DFT results

## InTiN2 (Pna21)
r2SCAN results
density: 5.57 g/cm³
energy above competing phases: 337 meV/atom
cohesive energy: 4.87 eV/atom
states at Fermi level: 0.32 per eV per atom

## Mg4Y2C3Se (#164)
r2SCAN results
density: 4.04 g/cm³
energy above competing phases: 88 meV/atom
cohesive energy: 4.53 eV/atom